DD-PBE0 on HSE06 geometries gives Sc on Hf's site next to Zr on Hf's site in monoclinic HfO2 (space group P21/c) (charge 0, spin 1/2, about C1 symmetry, nucleus: O with 3 Hf at 2.04 to 2.18 Å, 2.71 Å from the atom with the most spin) (remark: the sign means little, as η is near 1) a ¹⁷O CQ of -1.46 MHz.
r2SCAN on HSE06 geometries predicts that a Sc–vacancy defect pair (Sc_{Mg}–V_{Mg}) in periclase (magnesium oxide) (charge 0, spin 1/2, about Cs symmetry, nucleus: O with 5 Mg at 2.14 to 2.22 Å, with the most spin) (remark: HSE06, which gave the structure, may spread the hole too far) has a ¹⁷O CQ of -10.9 MHz and an atomic spin population (Voronoi partitioning) of 0.597 electrons.